We ran r2SCAN meta-GGA on Zn replacing Cd (Zn_Cd) in monoclinic Cd2MnSbO6 (space group #12) (sublattice concentration 1/8) (remark: not the ground state) and found that its total spin moment m_s of the cell is 16 Bohr magnetons and its maximum local spin moment is 3.464 Bohr magnetons. When Ni5Ga6 (space group Immm) is calculated with HSE06 hybrid DFT, the calculated E_g is 0.00 eV.